Calculations on off-center B on Nb's site in NbSi2 (P6222) with r²SCAN (remark: not checked against measurements; only metastable, as the same atoms are lower as a pair) yield a defect formation energy relative to the lowest-energy B site at the Si-rich limit where a native defect becomes spontaneous of 1.18 eV.